Computed values

intermetallic Ba2AgZn3 in Fmmm, orthorhombic by r2SCAN -> 5p orbital population per Ba atom (occupied states) 6.0, band center ε_5p − EF of occupied Ba states -14.05 eV, 4d orbital population per Ag atom (occupied states) 9.9, band center ε_4d − EF of occupied Ag states -5.03 eV, 3d orbital population per Zn atom (occupied states) 10, band center ε_3d − EF of occupied Zn states -7.43 eV
PbRb2Si3O9 in P6_3/m, hexagonal by r2SCAN -> 3p orbital population per Si atom (occupied states) 0.9, occupied Si 3p band center relative to the valence band maximum -4.15 eV, 2p orbital population per O atom (occupied states) 5.1, occupied O 2p band center relative to the valence band maximum -2.35 eV
intermetallic Sc3CuGa2 in P4/mmm, tetragonal by r2SCAN -> 4p orbital population per Ga atom (occupied states) 2.5, band center ε_4p − EF of occupied Ga states -2.52 eV
C18H14N4O2 in P-1, triclinic by r2SCAN+rVV10 -> 2p orbital population per C atom (occupied states) 2.7, occupied C 2p band center relative to the valence band maximum -5.23 eV, 1s orbital population per H atom (occupied states) 0.7, occupied H 1s band center relative to the valence band maximum -6.37 eV, 2p orbital population per O atom (occupied states) 4.7, occupied O 2p band center relative to the valence band maximum -3.43 eV
N3H12Al2P3O12 in C2/c, monoclinic by r2SCAN -> 3p orbital population per P atom (occupied states) 1.1, occupied P 3p band center relative to the valence band maximum -4.99 eV, 2p orbital population per O atom (occupied states) 5.1, occupied O 2p band center relative to the valence band maximum -2.66 eV
MgPdSi (magnesium palladium silicide) in P2_1/c, monoclinic by r2SCAN -> 4d orbital population per Pd atom (occupied states) 9.4, band center ε_4d − EF of occupied Pd states -4.10 eV, 3p orbital population per Si atom (occupied states) 3.4, band center ε_3p − EF of occupied Si states -3.97 eV
Sc2NS in P6_3/mmc, hexagonal by r2SCAN -> 3d orbital population per Sc atom (occupied states) 1.6, band center ε_3d − EF of occupied Sc states -3.42 eV, 2p orbital population per N atom (occupied states) 4.3, band center ε_2p − EF of occupied N states -4.24 eV, 3p orbital population per S atom (occupied states) 4.8, band center ε_3p − EF of occupied S states -4.81 eV
CeLaH2Cl4 in P-6m2, hexagonal by r2SCAN+rVV10 -> 1s orbital population per H atom (occupied states) 1.1, occupied H 1s band center relative to the valence band maximum -3.25 eV, 3p orbital population per Cl atom (occupied states) 5.3, occupied Cl 3p band center relative to the valence band maximum -4.24 eV
Ag2CuInF6 (silver copper indium fluoride) in P2_1/c, monoclinic by r2SCAN -> 5p orbital population per In atom (occupied states) 0.6, band center ε_5p − EF of occupied In states -7.19 eV, 2p orbital population per F atom (occupied states) 5.6, band center ε_2p − EF of occupied F states -6.31 eV
Zr2IrPt3Si4 in P-4m2 by r2SCAN -> 3p orbital population per Si atom (occupied states) 2.9, band center ε_3p − EF of occupied Si states -4.81 eV
intermetallic TbRhSn in P-62m, hexagonal by r2SCAN -> 5d orbital population per Tb atom (occupied states) 2.1, band center ε_5d − EF of occupied Tb states -2.34 eV, 4d orbital population per Rh atom (occupied states) 8.4, band center ε_4d − EF of occupied Rh states -2.27 eV, 5s orbital population per Sn atom (occupied states) 1.3, band center ε_5s − EF of occupied Sn states -7.76 eV
C11H12O7S in P21/m by r2SCAN+rVV10 -> 2p orbital population per C atom (occupied states) 2.7, occupied C 2p band center relative to the valence band maximum -4.56 eV, 1s orbital population per H atom (occupied states) 0.6, occupied H 1s band center relative to the valence band maximum -5.36 eV, 2p orbital population per O atom (occupied states) 4.7, occupied O 2p band center relative to the valence band maximum -3.17 eV